Calculated properties

compound & theory & remark & migration energy of the Bi interstitial or interstitialcy along [001] [eV] & migration energy of the Bi interstitial or interstitialcy along [1$\bar{3}$0] [eV] \\
\hline
diffusion of Bi along the fcc Cu Σ5 (310)[001] symmetric tilt GB & r²SCAN & this method missed its lab check; may depend on the cell's width & 1.24 & 1.42 \\